DFT results

PET-OMAD-S (machine-learned potential) predicts that ordered CdSe₀.₆₂₅Te₀.₃₇₅ (#156) has a lattice thermal conductivity at 300 K, averaged over x, y and z of 2.926 W/(m·K), a lattice thermal conductivity κ⊥ (normal to c) at 300 K of 3.088 W/(m·K), a c-axis phonon thermal conductivity κph at T = 300 K of 2.603 W/(m·K) and an average lattice thermal conductivity of the isotopically pure crystal at 300 K of 2.960 W/(m·K).
PET-MAD-S 1.6 (machine-learned potential) gives the cadmium phosphide CdP₄ (#14) a lattice thermal conductivity at 300 K, averaged over x, y and z of 0.924 W/(m·K) and an average lattice thermal conductivity of the isotopically pure crystal at 300 K of 0.926 W/(m·K).
r2SCAN predicts that the sodium beryllium arsenide NaBeAs (#187) (remark: doubtful: two programs disagree under PBEsol) has a lattice thermal conductivity at 300 K, averaged over x, y and z of 9.768 W/(m·K), a lattice thermal conductivity κ⊥ (normal to c) at 300 K of 13.18 W/(m·K) and an average lattice thermal conductivity of the isotopically pure crystal at 300 K of 9.768 W/(m·K).
PET-OMAD-S (machine-learned potential) predicts that B₃PAsSb (#8) (+0.8% uniaxial strain along [100]) has a lattice thermal conductivity at 300 K, averaged over x, y and z of 133.9 W/(m·K) and an average lattice thermal conductivity of the isotopically pure crystal at 300 K of 149.4 W/(m·K).
PET-OMat-S+D3(BJ) (machine-learned potential) gives ordered Sr₀.₅Ca₀.₅O (#123) a lattice thermal conductivity at 300 K, averaged over x, y and z of 7.303 W/(m·K), a lattice thermal conductivity κ⊥ (normal to c) at 300 K of 7.812 W/(m·K), a c-axis phonon thermal conductivity κph at T = 300 K of 6.283 W/(m·K) and an average lattice thermal conductivity of the isotopically pure crystal at 300 K of 7.337 W/(m·K).
PET-OMAD-S+D3(BJ) (machine-learned potential) predicts that ordered In₀.₅Ga₀.₅Sb (#115) (3 + 3 superlattice) has a lattice thermal conductivity at 300 K, averaged over x, y and z of 6.080 W/(m·K), a lattice thermal conductivity κ⊥ (normal to c) at 300 K of 6.738 W/(m·K), a c-axis phonon thermal conductivity κph at T = 300 K of 4.764 W/(m·K) and an average lattice thermal conductivity of the isotopically pure crystal at 300 K of 6.120 W/(m·K). In experiments on In0.5Ga0.5Sb (alloy, F-43m), the thermal conductivity is 0.053 W/(cm K) (polycrystal, 300 K).
PET-OMat-S (machine-learned potential) predicts that Mg₆GeO₈ (#225) (at 3 GPa) has a lattice thermal conductivity at 300 K, averaged over x, y and z of 13.89 W/(m·K) and an average lattice thermal conductivity of the isotopically pure crystal at 300 K of 14.29 W/(m·K).
PET-OMAD-S+D3(BJ) (machine-learned potential) gives Al₂BAs₃ (#119) (+1.5% biaxial strain in the (001) plane) a lattice thermal conductivity at 300 K, averaged over x, y and z of 36.99 W/(m·K), a lattice thermal conductivity κ⊥ (normal to c) at 300 K of 43.52 W/(m·K) and an average lattice thermal conductivity of the isotopically pure crystal at 300 K of 37.30 W/(m·K).
PBEsol gives ordered Ga₀.₂Al₀.₈Sb (#119) (remark: doubtful) a lattice thermal conductivity at 300 K, averaged over x, y and z of 28.75 W/(m·K), a lattice thermal conductivity κ⊥ (normal to c) at 300 K of 32.38 W/(m·K), an average lattice thermal conductivity of the isotopically pure crystal at 300 K of 29.20 W/(m·K) and a n∞ (orientational average) of 3.597.
PET-MAD-S 1.6 (machine-learned potential) predicts that ordered Ga₀.₂₅Al₀.₇₅N (#160) has a lattice thermal conductivity at 300 K, averaged over x, y and z of 129.1 W/(m·K), a lattice thermal conductivity κ⊥ (normal to c) at 300 K of 164.1 W/(m·K), a c-axis phonon thermal conductivity κph at T = 300 K of 58.95 W/(m·K) and an average lattice thermal conductivity of the isotopically pure crystal at 300 K of 134.8 W/(m·K).
PET-OMAD-S+D3(BJ) (machine-learned potential) gives ordered BaTe₀.₂₅S₀.₇₅ (#221) a lattice thermal conductivity at 300 K, averaged over x, y and z of 3.104 W/(m·K) and an average lattice thermal conductivity of the isotopically pure crystal at 300 K of 3.122 W/(m·K).
PET-OMat-S (machine-learned potential) gives 3R-AgAlO₂ (at 6 GPa) a lattice thermal conductivity at 300 K, averaged over x, y and z of 47.24 W/(m·K), a lattice thermal conductivity κ⊥ (normal to c) at 300 K of 50.94 W/(m·K), a c-axis phonon thermal conductivity κph at T = 300 K of 39.84 W/(m·K) and an average lattice thermal conductivity of the isotopically pure crystal at 300 K of 47.93 W/(m·K).